AlB2-type HfB2 in P6/mmm, Rh substituting for Hf, 1 in 8 by HSE06 → electronic density of states near the Fermi level (within about 0.4 eV) 0.166 states/eV per atom